CaC2N2Se2 (space group C2/c), uniaxially strained by +3.6% along [010]
functional: optPBE-vdW
strain energy: 2.285 meV per atom
uniaxial stress (+ tensile, − compressive): 1.083 GPa

SnGe3O8 (space group Immm)
functional: r2SCAN+D3(BJ)
remark: doubtful: it includes the strain energy of another functional's geometry
E_form: -1.84 eV per atom